Calculated properties

ferroelectric orthorhombic HfO2, Ru in an interstitial position by r²SCAN with HSE06 band edges (remark: a lower state may be missing; less sure for a partly filled d or f shell; the host's gap may be too narrow) => (+3/+2) charge transition level above the VBM 1.77 eV, (+3/+2) charge transition level below the CBM 4.32 eV, (+2/0) charge transition level above the VBM 3.57 eV, (+2/0) charge transition level below the CBM 2.51 eV, (0/-2) charge transition level above the VBM 4.62 eV, (0/-2) charge transition level below the CBM 1.46 eV